DFT results

compound & system & functional & remark & isotropic ¹³⁷Ba hyperfine coupling a [MHz] & anisotropic ¹³⁷Ba hyperfine parameter b (A∥ = a + 2b) [MHz] \\
\hline
monoclinic HfO2 & Ba-Nb pair (Ba(Hf)–Nb(Hf)), charge 0, spin 1/2, about C1 symmetry, nucleus: Ba with 8 O at 2.41 to 3.27 Å, part of the defect, 4.42 Å from the atom with the most spin & r2SCAN on HSE06 geometries & this charge is never the stable one; the isotropic part lacks core polarization & 91.0 & 29.8 \\